Calculated properties

1. La9CoNi2Bi3 in P-3m1: r²SCAN crystallographic density D_x 7.252 g cm⁻³, mean distance to the closest neighbouring atom 2.903 angstrom, length of lattice vector a 7.620 angstrom, cell parameter along the c axis 9.349 angstrom, Co–neighbour distance averaged over the 6 closest atoms 2.660 angstrom, Ni–neighbour distance averaged over the 6 closest atoms 2.714 angstrom
2. Al2Si2SO5 in Cm: HSE06 crystallographic density D_x 3.144 g cm⁻³, mean distance to the closest neighbouring atom 1.753 angstrom, length of lattice vector a 4.919 angstrom, unit cell dimension b 8.355 angstrom, cell parameter along the c axis 5.747 angstrom, conventional unit cell angle β 96.48 degrees
3. TaNbW2Mo4 in P2/m: r²SCAN crystallographic density D_x 13.14 g cm⁻³, mean distance to the closest neighbouring atom 2.753 angstrom, length of lattice vector a 2.767 angstrom, unit cell dimension b 8.982 angstrom, cell parameter along the c axis 5.295 angstrom, conventional unit cell angle β 99.85 degrees
4. ZrFe2OsB2 in Cmmm: PBEsol crystallographic density D_x 10.32 g cm⁻³, mean distance to the closest neighbouring atom 2.217 angstrom, length of lattice vector a 4.930 angstrom, unit cell dimension b 8.978 angstrom, cell parameter along the c axis 3.016 angstrom, Fe–neighbour distance averaged over the 4 closest atoms 2.057 angstrom
5. Sn4P5N3 in R3: r²SCAN crystallographic density D_x 5.482 g cm⁻³, mean distance to the closest neighbouring atom 2.002 angstrom, length of lattice vector a 8.374 angstrom, cell parameter along the c axis 10.05 angstrom, mean nearest-neighbour (NN) separation for nitrogen 1.718 angstrom, mean nearest-neighbour (NN) separation for phosphorus 1.868 angstrom
6. Cs2RbAg3As2 in R-3m: HSE06 crystallographic density D_x 5.098 g cm⁻³, mean distance to the closest neighbouring atom 3.001 angstrom, length of lattice vector a 6.502 angstrom, cell parameter along the c axis 22.02 angstrom, Cs–neighbour distance averaged over the 14 closest atoms 3.873 angstrom, Rb–neighbour distance averaged over the 14 closest atoms 4.126 angstrom
7. La4CuPdSn8 in Cm: PBEsol crystallographic density D_x 7.639 g cm⁻³, mean distance to the closest neighbouring atom 2.839 angstrom, length of lattice vector a 9.005 angstrom, unit cell dimension b 8.957 angstrom, cell parameter along the c axis 9.304 angstrom, conventional unit cell angle β 104.0 degrees
8. Sr3CaSc2Ag8Ge6 in Fmm2: r²SCAN crystallographic density D_x 6.376 g cm⁻³, mean distance to the closest neighbouring atom 2.776 angstrom, length of lattice vector a 8.531 angstrom, unit cell dimension b 8.603 angstrom, cell parameter along the c axis 24.01 angstrom, Ca–neighbour distance averaged over the 12 closest atoms 3.326 angstrom
9. K2Y2Si2SeS7 in P1: HSE06 crystallographic density D_x 2.868 g cm⁻³, mean distance to the closest neighbouring atom 2.377 angstrom, length of lattice vector a 6.446 angstrom, unit cell dimension b 6.637 angstrom, cell parameter along the c axis 8.683 angstrom, mean nearest-neighbour (NN) separation for sulfur 2.114 angstrom
10. Pd3Pt3CoAl2 in Cm: r²SCAN crystallographic density D_x 13.11 g cm⁻³, mean distance to the closest neighbouring atom 2.564 angstrom, Pd–neighbour distance averaged over the 12 closest atoms 2.769 angstrom, Pt–neighbour distance averaged over the 12 closest atoms 2.769 angstrom
11. Fe4Cu2AlGa5 in I4/mmm: PBEsol crystallographic density D_x 8.219 g cm⁻³, mean distance to the closest neighbouring atom 2.485 angstrom, length of lattice vector a 4.063 angstrom, cell parameter along the c axis 17.77 angstrom, Al–neighbour distance averaged over the 14 closest atoms 2.648 angstrom, Ga–neighbour distance averaged over the 14 closest atoms 2.688 angstrom
12. CuAgIn4Sb2Se4 in C222: r²SCAN crystallographic density D_x 5.652 g cm⁻³, mean distance to the closest neighbouring atom 2.592 angstrom, length of lattice vector a 6.233 angstrom, unit cell dimension b 17.98 angstrom, cell parameter along the c axis 6.239 angstrom, Cu–neighbour distance averaged over the 4 closest atoms 2.435 angstrom
13. ScNiPt3Au in R3m: r²SCAN crystallographic density D_x 15.36 g cm⁻³, mean distance to the closest neighbouring atom 2.636 angstrom, length of lattice vector a 5.281 angstrom, cell parameter along the c axis 11.89 angstrom, Ni–neighbour distance averaged over the 6 closest atoms 2.501 angstrom, Pt–neighbour distance averaged over the 6 closest atoms 2.594 angstrom
14. Ag2In2STe2Se in C2: HSE06 crystallographic density D_x 5.586 g cm⁻³, mean distance to the closest neighbouring atom 2.613 angstrom, length of lattice vector a 13.63 angstrom, unit cell dimension b 6.374 angstrom, cell parameter along the c axis 6.216 angstrom, conventional unit cell angle β 116.6 degrees
15. La4Zn4Si3Ge in C2: PBEsol crystallographic density D_x 6.203 g cm⁻³, mean distance to the closest neighbouring atom 2.673 angstrom, length of lattice vector a 6.000 angstrom, unit cell dimension b 14.49 angstrom, cell parameter along the c axis 5.999 angstrom, conventional unit cell angle β 90.23 degrees
16. Ba2Pt2Al3 in C2/m: r²SCAN crystallographic density D_x 7.351 g cm⁻³, mean distance to the closest neighbouring atom 2.783 angstrom, length of lattice vector a 12.29 angstrom, unit cell dimension b 4.212 angstrom, cell parameter along the c axis 7.814 angstrom, conventional unit cell angle β 123.6 degrees